Computed values

| Compound | Space group | Method | Electronic density of states at the Fermi level N(EF) [per eV per atom] |
|---|---|---|---|
| ZrTiSi2 | P21/m | r2SCAN | 0.24 |
| Sc3Co2Sn4 | C2/m | r2SCAN | 0.46 |
| ZrCoSi3 | Cmmm | r2SCAN | 0.30 |
| YAgZn4 | P6/mmm | r2SCAN | 0.42 |
| TaNbPtAu | P4mm | r2SCAN | 1.03 |
| Ba2Ca2BiSbN | I4mm | r2SCAN+rVV10 | 0.49 |
| WRu5Ga4 | P4/mmm | r2SCAN | 0.77 |
| CePt2Sn | P63/mmc | r2SCAN | 1.08 |
| YHf2Ru3 | P4/mmm | r2SCAN | 0.29 |
| HfCrGe | I4/mmm | r2SCAN | 0.39 |
| HfPdPtCu | I-4m2 | r2SCAN | 0.35 |
| CsCl-type LaHg | Pm-3m | r2SCAN | 1.06 |
| AuNb2Se6 | C2/m | r2SCAN+rVV10 | 0.34 |
| TiV2Ir9 | P4/mmm | r2SCAN | 0.44 |
| Zr4CuC2 | Cmcm | r2SCAN | 0.59 |
| Nb3AlB4 | Pmmm | r2SCAN | 0.51 |
| HfZr3P4 | Pm-3m | r2SCAN | 0.45 |
| ScS | P63/mmc | r2SCAN | 0.39 |
| Ca2AgZn3 | Cm | r2SCAN | 0.55 |
| ScO | Pmmn | r2SCAN | 0.21 |
| GdPdIn | P-62m | r2SCAN | 0.54 |
| Fe3PtAs4 | Pm | r2SCAN | 0.44 |
| Ta3Mn | P4/mmm | r2SCAN | 0.61 |
| SrRu2Ge3 | Cmcm | r2SCAN | 0.42 |